DFT results

With DFT-PBEsol, we obtain for NZr in Fm-3m, cubic (under negative hydrostatic pressure) (remark: not checked against measurements; in r2SCAN an instability sets in before the peak) an ideal hydrostatic tensile strength (first maximum of the true stress) of 44.8 GPa and an average linear strain (engineering) at peak stress of 16 %.